a (001)-oriented fcc Ni surface (8.7 Å thick film) was studied in GGA-PBEsol, where its E_vac − EF equals 5.1 eV. When it is measured, the work function is 5.22 eV ((001) face).

Within DFT-LDA, the (101) surface of CoNiSi4 (P4/mmm) (9.3 Å film) is found to have a density of states N(E) averaged over approximately EF ± 0.2 eV of 0.239 states/eV per atom.

a (11-20)-oriented CuPt-ordered AlGaAs2 surface (No. 160) (4.0 Å thick film) was studied in RPBE+D3, where its electron affinity (EA) equals 3.4 eV.

Within r²SCAN+D3(BJ), monoclinic Hf2ZrS2Se2Te2 (No. 5) is found to have a Hf3S2Se2Te2–Zr3S2Se2Te2 mixing energy (C2 endmembers as reference) of 0.478 meV/atom.

Within DFT-LDA, a neutral Cd-on-Zn antisite (Cd_Zn) (site 2 of 2) in rhombohedral Cd5Zn2SSe6 (No. 160) (42-site supercell) is found to have a computed largest gap near EF of 0.368 eV and a computed HOMO-LUMO gap of 0.368 eV.

Within MACE-MPA-0 (machine-learned potential), a neutral P vacancy (site 2 of 4) in In5GaP4As2 (P1) (24-atom cell, from the pure elements) is found to have a defect formation enthalpy ΔHf of 1.8 eV.

a (010)-oriented monoclinic TiMoAl6 surface (No. 12) (7.6 Å thick film) was studied in GGA-PBE, where its E_vac − EF equals 4.4 eV.

Within PBEsol+SOC, an ultrathin sheet of W3Te2S4 (remark: doubtful: it includes the strain energy of another functional's geometry) is found to have an E_form of -0.6 eV atom⁻¹.